Pd6Ga6Al2Cd (R-3) / r2SCAN / energy of formation -0.6 eV per atom
Hf3TiBi4 (Pmmn) / rVV10 / energy of formation -0.1 eV per atom
Ge4Se7O (P1) / PBEsol / energy of formation -0.3 eV per atom
CaCoTeO5 (C2/c) / HSE06 / energy of formation -1.8 eV per atom
Ca2FeO3Br (P4/nmm) / rVV10 (remark: not the ground state) / energy of formation -2.4 eV per atom
In2PAs (P-6m2) / r²SCAN+rVV10 (remark: doubtful: it includes the strain energy of another functional's geometry) / energy of formation -0.1 eV per atom
Rh2PtIn (I4/mmm) / PBEsol / energy of formation -0.2 eV per atom
Cr3GaC (Cmcm) / MACE-MPA-0 (machine-learned potential) / energy of formation -0.1 eV per atom